Ta<sub>2</sub>TiSiC<sub>4</sub> (P3m1, trigonal), (10-10) biaxial strain, ε = -2%
functional: DFT (PBEsol)
density of electronic states g(E) within roughly 0.2 eV on either side of the Fermi level: 0.397 states/eV per atom
strain energy: 8.445 meV atom⁻¹
mean in-plane stress (negative in compression): -5.502 GPa